Q: What does AMSET without the carriers' screening of phonons (r2SCAN's bands fitted to HSE06's, with spin-orbit coupling) give for MgSn4Te5 (space group C2/m) (temperature: 600, bands: hse06, carriers: holes, doping: 19)?
A: The share of polar phonons in the pure crystal's scattering of holes at 600 K is 90 %, the rate at which polar phonons scatter holes in the pure crystal at 600 K is 44.7 per ps and the Seebeck coefficient with 10¹⁹ holes per cm³ at 600 K by AMSET is 194 μV/K.

Q: What does AMSET without the carriers' screening of phonons (r2SCAN's bands fitted to HSE06's, with spin-orbit coupling) give for Cu7AgP16 (space group P1) (temperature: 600, bands: hse06, carriers: holes, doping: 19)?
A: The share of polar phonons in the pure crystal's scattering of holes at 600 K is 60 %, the rate at which polar phonons scatter holes in the pure crystal at 600 K is 10.4 per ps, the conductivity with 10¹⁹ holes per cm³ at 600 K by AMSET is 122 S/cm and the Seebeck coefficient with 10¹⁹ holes per cm³ at 600 K by AMSET is 470 μV/K.

Q: What does AMSET without the carriers' screening of phonons (r2SCAN's bands fitted to HSE06's, with spin-orbit coupling) give for InGeTe3 (space group P-31m)?
A: The share of polar phonons in the pure crystal's scattering of holes at 600 K is 94 %, the ratio of the best axis's peak power factor with holes at 600 K by AMSET to the worst axis's at that doping is 1.7, the peak power factor with holes at 600 K by AMSET along the best axis is 21.7 μW/(cm K²), the conductivity with 10¹⁹ holes per cm³ at 600 K by AMSET is 74 S/cm and the mobility with 10¹⁹ holes per cm³ at 600 K by AMSET is 46 cm²/(V s).

Task: estimate the AMSET without the carriers' screening of phonons (r2SCAN's bands fitted to HSE06's, with spin-orbit coupling) result for Cu2ZnSiTe3S (space group Cm).
Answer: share of polar phonons in the pure crystal's scattering of holes at 600 K 93 %, ratio of the best axis's peak power factor with holes at 600 K by AMSET to the worst axis's at that doping 1.9, peak power factor with holes at 600 K by AMSET along the best axis 31.4 μW/(cm K²), conductivity with 10¹⁹ holes per cm³ at 600 K by AMSET 80 S/cm and mobility with 10¹⁹ holes per cm³ at 600 K by AMSET 50 cm²/(V s)